First-principles data

LDA gives TiInSb [P4/nmm] a heat of formation of -0.2 eV per atom.
PBEsol gives CaSc2Au3 [P4/mmm] (remark: doubtful; without LO-TO splitting) a top zone-centre optical mode of 233 cm-1.
r²SCAN gives Cu$_2$InGaTe$_4$ [I$\bar{4}$] (remark: doubtful) a static dielectric constant κ of 12.
r²SCAN predicts that Mg$_2$ZnO$_3$ [P$\bar{6}$m2] has a theoretical smallest direct gap of 2.980 eV.